DFT results

CoCrS2Br2 in No. 25
functional: DFT-LDA
max. atomic spin moment ms: 2.744 μB

In2Mn2O7 in Fd-3m
functional: DFT (PBEsol)
max. atomic spin moment ms: 2.761 μB